First-principles data

hydroxylated monoclinic ZrO2 (001) facet with 7.5 μ-OH groups per nm², N atom (in C9H17N2Zr; bonded to 2 C and Zr) of the adsorbed product of the step O-H* + ZrCp(NMe2)3 → O-Zr(C5H5)(NMe2)2* + HNMe2, coverage = 0.93/nm2 by r2SCAN ΔSCF on r2SCAN+rVV10 geometries (remark: its lab check passed, but had no case like this; the product may have lower forms) → EB(N 1s) (adsorbate-free surface E_vac = 0, calibrated to one experimental line) 402.24 eV
HfO2 (amorphous, 6.7 surface OH per nm²), N atom (in a molecule with no bond to the surface; bonded to H and 2 Si; accepting an H bond from O, donating an H bond to O) of intact adsorbed SiMe3(NHSiMe3), coverage = 0.84/nm2 by PBEsol ΔSCF on r2SCAN+rVV10 geometries (remark: its lab check passed, but had no case like this; one small patch, and a learned potential made the glass) → EB(N 1s) (adsorbate-free surface E_vac = 0, calibrated to one experimental line) 402.62 eV
TiN(111) slab capped by a complete layer of NH in place of the next N plane, surface N atom (bonded to 3 Ti, and to Ti of the adsorbate; 0.1 Å above the adsorbate-free surface's top heavy atom) beside the adsorbed product of the step N-H* + Ti(OiPr)4 → N-Ti(OiPr)3* + iPrOH, coverage = 1.08/nm2 by PBEsol ΔSCF on r2SCAN+rVV10 geometries (remark: its lab check passed, but had no case like this; an idealized termination; the product may have lower forms; the hole is probably overscreened in this small cell) → N 1s binding energy (referenced to the Fermi level, calibrated to one measured line) 396.45 eV, XPS chemical shift of N 1s from the substrate component -0.98 eV
GaN(0001) surface with 3/4 of the topmost Ga atoms terminated by NH2 and the remaining 1/4 by NH3, surface N atom (bonded to 3 H and Ga; donating 2 H bonds to N, donating an H bond to O; 0.1 Å below the adsorbate-free surface's top heavy atom) beside reacted HCOOH (split into CHO2 (with no bond to the surface) and H (on N)), coverage = 0.95/nm2 by HSE06 ΔSCF on r2SCAN+rVV10 geometries (remark: its lab check passed, but had no case like this; the slab has an unscreened polarization field; the slab's own field lowers the top's lines by roughly 0.2 eV against the substrate's; other products may be lower) → EB(N 1s) (adsorbate-free surface E_vac = 0, calibrated to one experimental line) 403.27 eV, XPS chemical shift of N 1s from the substrate component 2.23 eV
pristine AlN (10-10) facet, surface N atom (bonded to 3 Al, and to C of the adsorbate; 0.1 Å above the adsorbate-free surface's top heavy atom) beside reacted Sn(NMe2)4 (split into C4H12N2Sn (on Al and N), C2H6N (on Al and N) and C2H6N (on Al)), coverage = 0.59/nm2 by HSE06 ΔSCF on r2SCAN+rVV10 geometries (remark: its lab check passed, but had no case like this; other products may be lower) → EB(N 1s) (adsorbate-free surface E_vac = 0, calibrated to one experimental line) 403.05 eV, XPS chemical shift of N 1s from the substrate component 1.93 eV
α-quartz SiO2(10-10) (vicinal silanol density 7.6 nm⁻²), N atom (in C2H8N, which has no bond to the surface; bonded to 2 H and 2 C; donating 2 H bonds to O) of reacted HNMe2 (turned into C2H8N (with H from the slab, with no bond to the surface)), coverage = 0.76/nm2 by r2SCAN ΔSCF on r2SCAN+rVV10 geometries (remark: its lab check passed, but had no case like this; other products may be lower) → EB(N 1s) (adsorbate-free surface E_vac = 0, calibrated to one experimental line) 407.08 eV
bare Ru(0001), N atom (bonded to C and W, and to 2 Ru of the surface) of intact adsorbed W(NtBu)2(NMe2)2, coverage 0.63 per nm² by PBEsol ΔSCF on r2SCAN+rVV10 geometries (remark: its lab check passed, but had no case like this; partly dissociated, with a bond stretched by over 18%; at best metastable, as a reacted form is lower) → N 1s binding energy (referenced to the Fermi level, calibrated to one measured line) 397.40 eV